HSE06 predicts that palmierite-type O₈P₂Sr₃ (temperature: 300) has a lattice thermal conductivity in its best direction at 300 K by the Boltzmann equation in HSE06 of 1.72 W/(m K), a mean lattice thermal conductivity with one isotope of each element at 300 K by the Boltzmann equation in HSE06 of 1.50 W/(m K), a share of the heat-carrying phonons' scattering that is by four-phonon collisions at 300 K by the Boltzmann equation in HSE06 of 28.4 %, a free path beyond which half of the heat is carried at 300 K by the Boltzmann equation in HSE06 of 3.4 nm, a lattice thermal conductivity along a at 300 K by the Boltzmann equation in HSE06 of 1.39 W/(m K) and a lattice thermal conductivity along b at 300 K by the Boltzmann equation in HSE06 of 1.39 W/(m K). HSE06 predicts that baddeleyite-type FLuO has a lattice thermal conductivity in its best direction at 300 K by the Boltzmann equation in HSE06 of 8.83 W/(m K). HSE06 gives orthorhombic perovskite CdHfO₃ (temperature: 300) a lattice thermal conductivity in its best direction at 300 K by the Boltzmann equation in HSE06 of 3.69 W/(m K), a mean lattice thermal conductivity with one isotope of each element at 300 K by the Boltzmann equation in HSE06 of 3.46 W/(m K), a share of the heat-carrying phonons' scattering that is by four-phonon collisions at 300 K by the Boltzmann equation in HSE06 of 21.6 %, a free path beyond which half of the heat is carried at 300 K by the Boltzmann equation in HSE06 of 7.6 nm, a lattice thermal conductivity along a at 300 K by the Boltzmann equation in HSE06 of 3.33 W/(m K) and a lattice thermal conductivity along b at 300 K by the Boltzmann equation in HSE06 of 3.69 W/(m K). HSE06 gives Al₃Os (P4₂/mnm) a lattice thermal conductivity in its best direction at 300 K by the Boltzmann equation in HSE06 of 12.26 W/(m K). HSE06 gives ordered Mg₀.₇₅Zn₀.₂₅O (Pmn2₁) a lattice thermal conductivity in its best direction at 300 K by the Boltzmann equation in HSE06 of 36.22 W/(m K) and a rise in the lattice thermal conductivity in HSE06 at 300 K with one isotope of each element of 7.0 %. HSE06 predicts that Cu₂O₂Sr (I4₁/amd) has a lattice thermal conductivity in its best direction at 300 K by the Boltzmann equation in HSE06 of 2.44 W/(m K). HSE06 gives Li₂MgSi (P4̄3m) a lattice thermal conductivity in its best direction at 300 K by the Boltzmann equation in HSE06 of 3.38 W/(m K) and a rise in the lattice thermal conductivity in HSE06 at 300 K with one isotope of each element of 0.83 %. HSE06 gives IKNiO₆ (P312) (temperature: 300) a lattice thermal conductivity in its best direction at 300 K by the Boltzmann equation in HSE06 of 14.70 W/(m K), a mean lattice thermal conductivity with one isotope of each element at 300 K by the Boltzmann equation in HSE06 of 10.45 W/(m K), a share of the heat-carrying phonons' scattering that is by four-phonon collisions at 300 K by the Boltzmann equation in HSE06 of 11.0 %, a free path beyond which half of the heat is carried at 300 K by the Boltzmann equation in HSE06 of 28.3 nm, a lattice thermal conductivity along a at 300 K by the Boltzmann equation in HSE06 of 14.70 W/(m K) and a lattice thermal conductivity along b at 300 K by the Boltzmann equation in HSE06 of 14.70 W/(m K). HSE06 gives CTeY₂ (R3̄m) (temperature: 300) (remark: without scattering by electrons; metallic, and in good metals electrons carry most of the heat; the lattice part leaves out scattering by electrons, so may be too high) a lattice thermal conductivity in its best direction at 300 K by the Boltzmann equation in HSE06 of 7.21 W/(m K), a mean lattice thermal conductivity with one isotope of each element at 300 K by the Boltzmann equation in HSE06 of 6.05 W/(m K), a lattice thermal conductivity along a at 300 K by the Boltzmann equation in HSE06 of 5.33 W/(m K), a lattice thermal conductivity along b at 300 K by the Boltzmann equation in HSE06 of 5.33 W/(m K) and a lattice thermal conductivity along c at 300 K by the Boltzmann equation in HSE06 of 7.21 W/(m K). HSE06 gives BCa₃O₃Sb (P6₃/mmc) (temperature: 300) a lattice thermal conductivity in its best direction at 300 K by the Boltzmann equation in HSE06 of 2.47 W/(m K), a mean lattice thermal conductivity with one isotope of each element at 300 K by the Boltzmann equation in HSE06 of 2.26 W/(m K), a share of the heat-carrying phonons' scattering that is by four-phonon collisions at 300 K by the Boltzmann equation in HSE06 of 15.9 %, a free path beyond which half of the heat is carried at 300 K by the Boltzmann equation in HSE06 of 18.0 nm, a lattice thermal conductivity along a at 300 K by the Boltzmann equation in HSE06 of 2.11 W/(m K) and a lattice thermal conductivity along b at 300 K by the Boltzmann equation in HSE06 of 2.11 W/(m K). HSE06 predicts that ordered ZnSe₀.₇₅S₀.₂₅ (P4̄3m) has a lattice thermal conductivity in its best direction at 300 K by the Boltzmann equation in HSE06 of 16.06 W/(m K). HSE06+D3 predicts that Ge₃Te₄ (R3̄m) (temperature: 300) (remark: without scattering by electrons; metallic, and in good metals electrons carry most of the heat; the lattice part leaves out scattering by electrons, so may be too high) has a lattice thermal conductivity in its best direction at 300 K by the Boltzmann equation in HSE06 of 3.29 W/(m K), a mean lattice thermal conductivity with one isotope of each element at 300 K by the Boltzmann equation in HSE06 of 2.69 W/(m K), a lattice thermal conductivity along a at 300 K by the Boltzmann equation in HSE06 of 3.29 W/(m K), a lattice thermal conductivity along b at 300 K by the Boltzmann equation in HSE06 of 3.29 W/(m K) and a lattice thermal conductivity along c at 300 K by the Boltzmann equation in HSE06 of 1.37 W/(m K). HSE06 gives Ca3UO6 (R-3) a lattice thermal conductivity in its best direction at 300 K by the Boltzmann equation in HSE06 of 5.58 W/(m K). HSE06 predicts that Ca5Sb2Te2 (C2/m) (temperature: 300) has a lattice thermal conductivity in its best direction at 300 K by the Boltzmann equation in HSE06 of 3.19 W/(m K), a mean lattice thermal conductivity with one isotope of each element at 300 K by the Boltzmann equation in HSE06 of 2.44 W/(m K), a share of the heat-carrying phonons' scattering that is by four-phonon collisions at 300 K by the Boltzmann equation in HSE06 of 11.7 %, a free path beyond which half of the heat is carried at 300 K by the Boltzmann equation in HSE06 of 25.0 nm, a lattice thermal conductivity along a at 300 K by the Boltzmann equation in HSE06 of 2.49 W/(m K) and a lattice thermal conductivity along b at 300 K by the Boltzmann equation in HSE06 of 3.19 W/(m K). HSE06 gives ordered ZnSe₀.₅S₀.₅ (P4̄m2) a lattice thermal conductivity in its best direction at 300 K by the Boltzmann equation in HSE06 of 19.45 W/(m K). HSE06 predicts that Hf2(CN2)N2 (P-3m1) (temperature: 300) has a lattice thermal conductivity in its best direction at 300 K by the Boltzmann equation in HSE06 of 3.38 W/(m K), a mean lattice thermal conductivity with one isotope of each element at 300 K by the Boltzmann equation in HSE06 of 3.36 W/(m K), a share of the heat-carrying phonons' scattering that is by four-phonon collisions at 300 K by the Boltzmann equation in HSE06 of 23.4 %, a free path beyond which half of the heat is carried at 300 K by the Boltzmann equation in HSE06 of 8.5 nm, a lattice thermal conductivity along a at 300 K by the Boltzmann equation in HSE06 of 3.38 W/(m K) and a lattice thermal conductivity along b at 300 K by the Boltzmann equation in HSE06 of 3.38 W/(m K).